{"compound": "InScAl₂O₆", "space_group": "R3, rhombohedral", "method": "r2SCAN meta-GGA", "remark": "doubtful: it includes the strain energy of another functional's geometry", "energy of mixing ΔE_mix (reference states: InSc₃O₆ and InAl₃O₆, both in space group R3) [meV per atom]": 5.098}